DFT results

Within PET-OMat-S (machine-learned potential), SnGeSe4 in P2/m (remark: doubtful: it includes the strain energy of another functional's geometry) is found to have a formation energy of -0.20 eV atom⁻¹.
A neutral Bi vacancy in Li2NbBiO6 in R3 (40-atom cell, from the pure elements) was studied in RPBE (remark: doubtful: it includes the strain energy of another functional's geometry), where its formation energy equals 7.41 eV.
A neutral vacancy on the C sublattice (V_C) (site 3 of 3) in Ti2Ta2C3 in R3m (supercell of 28 atoms) was studied in DFT-PBEsol, where its mean outward displacement of first-shell atoms from the defect site equals 0.022 Å and its max. displacement of host atoms equals 0.114 Å.
Within DFT (r2SCAN), a (010)-oriented film of titanium monosilicide (approximately 8 Å thick) is found to have a density of states within about 0.2 eV of the Fermi energy of 0.763 states/eV per atom.
Within DFT-PBE, rutile vanadium dioxide(001) surface in P42/mnm (film thickness 5.6 Å) is found to have a density of states within about 0.2 eV of the Fermi energy of 0.449 states/eV per atom, a degree of spin polarisation around E_F of 99.68 % and a largest on-site spin moment of 1.260 μB.
Sn2GeZnO4 in Pm was studied in SevenNet-0 (machine-learned potential) (remark: doubtful: it includes the strain energy of another functional's geometry), where its excess enthalpy over a mechanical mixture of Pmm2 Sn3ZnO4 and Pmm2 Ge3ZnO4 equals 3.619 meV/atom.
BaCa2PbO in P4/mmm was studied in SCAN, where its calculated band gap E_g equals 0.00 eV.
Within DFT-PBE, Ge on the P site (Ge_P) (site 3 of 3) in ordered Ta0.25Nb0.75As0.25P0.75 in Cm (site fraction 1/9) is found to have a substitution energy E_sub of 1.81 eV.
Within DFT-PBEsol, ordered W0.75Mo0.25Si2 in Cmmm (remark: without LO-TO splitting) is found to have a highest-frequency Γ mode without LO–TO splitting of 444 cm⁻¹.
diamond cubic silicon(111) surface in Fd-3m (15.7 Å film with H-terminated surfaces) was studied in DFT-PBEsol, where its electron affinity χ equals 3.93 eV.
The (010) surface of MnNiP in Pnma (5.2 Å film) was studied in DFT (LDA), where its workfunction equals 5.02 eV.
Within MACE-MPA-0 (machine-learned potential), HfNiGeSi in Pmn21 is found to have an atomic volume of 15.4 Å³ per atom.
Within DFT-PBE, MoSi3C4 in P-43m (remark: not the ground state) is found to have a formation energy of 0.19 eV atom⁻¹.
Within PET-MAD-S 1.6 (machine-learned potential), Ti4NbN5 in I4/m is found to have a formation energy of -1.83 eV atom⁻¹.
GeSi2(010) surface in Imm2 (11.8 Å film with H-terminated surfaces) was studied in HSE06@PBE, where its electron affinity χ equals 3.34 eV.
ordered Ga0.75Al0.25As in Amm2 was studied in DFT-PBE, where its a-axis lattice constant equals 4.077 Å, its b equals 8.147 Å and its c equals 11.50 Å.